First-principles data

[GGA-PBE] In₄Ga₄P₅As₃ (Cm), Cm ordering, 50% unlike pairs: energy of formation = -0.28 eV per atom